Simulation summary

Na2LiOCl in P4/mmm was studied in PBEsol, where its volume per atom equals 15.6 Å³/atom.